Ir2Au2Ga3Al3 in Pm
functional: PET-MAD-S 1.6 (machine-learned potential)
lowest optical phonon at the zone centre (negative if imaginary): 58.45 cm⁻¹

ordered ZnSe0.5Te0.5 in R3m, rhombohedral
functional: GGA-PBEsol
lowest optical phonon at the zone centre (negative if imaginary): 45.28 cm⁻¹

D022 TiAl3 in I4/mmm
functional: PET-OMAD-S (machine-learned potential)
lowest optical phonon at the zone centre (negative if imaginary): 200.6 cm⁻¹

Zr2Au in I4/mmm, tetragonal
functional: r²SCAN
lowest optical phonon at the zone centre (negative if imaginary): 86.72 cm⁻¹

ordered W0.5Mo0.5Se2 in P-6m2, hexagonal, +2.25% biaxial strain in (0001), no Poisson relaxation
functional: GFN1-xTB (tight binding)
lowest optical phonon at the zone centre (negative if imaginary): 15.67 cm⁻¹

RbCdSb in P4/nmm, tetragonal
functional: PET-OMAD-S (machine-learned potential)
lowest optical phonon at the zone centre (negative if imaginary): 37.85 cm⁻¹

LaGaB2O6 in R3, rhombohedral
functional: MACE-MPA-0+D3(BJ) (machine-learned potential)
lowest optical phonon at the zone centre (negative if imaginary): 102.3 cm⁻¹

ZrCl4 in P2/c, -4.5% uniaxial strain along [010], other dimensions held
functional: PBE+D3(BJ)
lowest optical phonon at the zone centre (negative if imaginary): 46.60 cm⁻¹
mean electronic relative permittivity: 3.540
long-wavelength refractive index (mean over directions): 1.881

MgSn5O6 in P4mm, tetragonal
functional: SevenNet-0+D3(BJ) (machine-learned potential)
lowest optical phonon at the zone centre (negative if imaginary): 10.53 cm⁻¹

LiAsO3 in R-3c
functional: DFT-LDA
lowest optical phonon at the zone centre (negative if imaginary): -121.4 cm⁻¹

TlZnLaMoO6 in F-43m, cubic
functional: PET-OMat-S (machine-learned potential)
lowest optical phonon at the zone centre (negative if imaginary): -196.1 cm⁻¹

Ag2CuSn in P-6m2, hexagonal
functional: PET-MAD-S 1.6 (machine-learned potential)
lowest optical phonon at the zone centre (negative if imaginary): 42.57 cm⁻¹

ordered Sc0.75Al0.25N in P-43m, cubic, +1.5% [110] uniaxial strain, lateral dimensions fixed
functional: r²SCAN
lowest optical phonon at the zone centre (negative if imaginary): 228.3 cm⁻¹

α-quartz GeO2
functional: GGA-PBE
lowest optical phonon at the zone centre (negative if imaginary): 110.5 cm⁻¹

SnSi11 in C2, monoclinic
functional: PET-OMat-S (machine-learned potential)
lowest optical phonon at the zone centre (negative if imaginary): 100.7 cm⁻¹

cubic CsPbBr3 in Pm-3m, cubic
functional: PET-OMAD-S (machine-learned potential)
lowest optical phonon at the zone centre (negative if imaginary): -26.55 cm⁻¹

Hg2ZnS2Se in P3m1, trigonal, under uniaxial strain of -1% in the [1-100] direction
functional: Stillinger-Weber (force field)
lowest optical phonon at the zone centre (negative if imaginary): 45.41 cm⁻¹

ZnO in F-43m, cubic, -1.5% (111) biaxial strain
functional: PET-OMat-S (machine-learned potential)
lowest optical phonon at the zone centre (negative if imaginary): 373.3 cm⁻¹

YCuOS in Pmm2, +2.4% biaxial strain in the (001) plane, other dimensions held
functional: MACE-MPA-0 (machine-learned potential)
lowest optical phonon at the zone centre (negative if imaginary): 88.55 cm⁻¹

PtHg2 in P4/mmm, tetragonal, under uniaxial strain of +3% in the [110] direction
functional: r²SCAN
lowest optical phonon at the zone centre (negative if imaginary): 49.34 cm⁻¹

spinel CdCr2S4, +0.5% (001) biaxial strain
functional: GGA-PBE
lowest optical phonon at the zone centre (negative if imaginary): 90.97 cm⁻¹

Sr2HfZrO6 in Amm2, orthorhombic
functional: MACE-MPA-0 (machine-learned potential)
lowest optical phonon at the zone centre (negative if imaginary): 18.83 cm⁻¹

PtCoPd in I4mm, tetragonal
functional: MACE-MPA-0 (machine-learned potential)
lowest optical phonon at the zone centre (negative if imaginary): 102.9 cm⁻¹

ScBN2 in C2/m, monoclinic
functional: SevenNet-l3i5 (machine-learned potential)
lowest optical phonon at the zone centre (negative if imaginary): -393.5 cm⁻¹

AgHF2 in R-3m
functional: PET-MAD-S 1.6 (machine-learned potential)
lowest optical phonon at the zone centre (negative if imaginary): 114.2 cm⁻¹

ZnTiCTe in R3m, rhombohedral
functional: GGA-PBE
lowest optical phonon at the zone centre (negative if imaginary): 69.41 cm⁻¹

NaBrF2 in R-3m, rhombohedral
functional: PBE+SOC
lowest optical phonon at the zone centre (negative if imaginary): -46.80 cm⁻¹

ScZnTl in P63/mmc
functional: MACE-MPA-0 (machine-learned potential)
lowest optical phonon at the zone centre (negative if imaginary): -65.79 cm⁻¹

TaSi2 in I4/mmm
functional: GGA-PBE
lowest optical phonon at the zone centre (negative if imaginary): 260.7 cm⁻¹

ordered MoSe0.5Te1.5 in P3m1, trigonal
functional: rVV10
lowest optical phonon at the zone centre (negative if imaginary): 22.95 cm⁻¹

Cs2PdCl6 in Fm-3m
functional: GGA-PBEsol
lowest optical phonon at the zone centre (negative if imaginary): 50.42 cm⁻¹

TlGaSb2 in P4/mmm
functional: GGA-PBEsol
lowest optical phonon at the zone centre (negative if imaginary): -30.24 cm⁻¹